alpha-distrontium divanadate; DFT (r2SCAN); optical dielectric constant 3.42; lattice contribution to the permittivity ε_latt 7.12; refractive index (RI) 1.85; birefringence 0.051; below-gap reflectance 0.089; optical polarizability 17.1 Å³ per formula unit
ZrSnS3 (Pnma); r2SCAN and r2SCAN+rVV10; optical dielectric constant 8.49; lattice contribution to the permittivity ε_latt 14.2; refractive index (RI) 2.91; birefringence 0.230; below-gap reflectance 0.239; optical polarizability 20.4 Å³ per formula unit
RbAl(NH2)4 (P4/n); hybrid DFT (HSE06); optical dielectric constant 2.64; refractive index (RI) 1.63; birefringence 0.029; below-gap reflectance 0.057; optical polarizability 11.2 Å³ per formula unit
SrMg2(PO4)2 (P-3); DFT (r2SCAN); optical dielectric constant 2.35; lattice contribution to the permittivity ε_latt 4.64; refractive index (RI) 1.53; birefringence 0.003; below-gap reflectance 0.044; optical polarizability 13.8 Å³ per formula unit
RbAgUSe3 (Cmcm); r2SCAN+rVV10 and HSE06; optical dielectric constant 5.89; lattice contribution to the permittivity ε_latt 5.54; refractive index (RI) 2.43; birefringence 0.517; below-gap reflectance 0.173; optical polarizability 25.2 Å³ per formula unit
Cs2Au2Se3 (C2/c); hybrid DFT (HSE06); optical dielectric constant 5.04; refractive index (RI) 2.25; birefringence 0.322; below-gap reflectance 0.147; optical polarizability 31.7 Å³ per formula unit
SrMgB2O5 (P21/c); hybrid DFT (HSE06); optical dielectric constant 2.70; refractive index (RI) 1.64; birefringence 0.081; below-gap reflectance 0.059; optical polarizability 8.73 Å³ per formula unit
Ba4OBr6 (P6_3mc); hybrid DFT (HSE06); optical dielectric constant 3.26; refractive index (RI) 1.81; birefringence 0.005; below-gap reflectance 0.082; optical polarizability 37.2 Å³ per formula unit
LaAgO2 (R-3m); DFT (r2SCAN); optical dielectric constant 4.48; lattice contribution to the permittivity ε_latt 7.04; refractive index (RI) 2.12; birefringence 0.060; below-gap reflectance 0.128; optical polarizability 9.96 Å³ per formula unit
silver fluosilicate (Ag2SiF6) (C2/m); DFT (r2SCAN); optical dielectric constant 2.42; lattice contribution to the permittivity ε_latt 4.15; refractive index (RI) 1.55; birefringence 0.026; below-gap reflectance 0.047; optical polarizability 8.93 Å³ per formula unit
Ca2Ti3O8 (C2/m); hybrid DFT (HSE06); optical dielectric constant 4.07; refractive index (RI) 2.02; birefringence 0.275; below-gap reflectance 0.114; optical polarizability 19.3 Å³ per formula unit
BiRuO4 (Cmcm); hybrid DFT (HSE06); optical dielectric constant 10.4; refractive index (RI) 3.22; birefringence 0.636; below-gap reflectance 0.276; optical polarizability 14.1 Å³ per formula unit
CuFeAlO4 (P2_1); hybrid DFT (HSE06); optical dielectric constant 4.47; refractive index (RI) 2.11; birefringence 0.089; below-gap reflectance 0.128; optical polarizability 8.89 Å³ per formula unit
Dy2O2(SO4) (C2/c); DFT (r2SCAN); optical dielectric constant 3.54; lattice contribution to the permittivity ε_latt 9.29; refractive index (RI) 1.88; birefringence 0.082; below-gap reflectance 0.093; optical polarizability 11.5 Å³ per formula unit
Sm2ThS5 (Pnma); DFT (r2SCAN); optical dielectric constant 7.38; lattice contribution to the permittivity ε_latt 12.9; refractive index (RI) 2.72; birefringence 0.034; below-gap reflectance 0.213; optical polarizability 30.0 Å³ per formula unit
CrTa2F12 (P-1); r2SCAN+U+rVV10 and HSE06; optical dielectric constant 2.26; lattice contribution to the permittivity ε_latt 3.09; refractive index (RI) 1.50; birefringence 0.006; below-gap reflectance 0.040; optical polarizability 14.3 Å³ per formula unit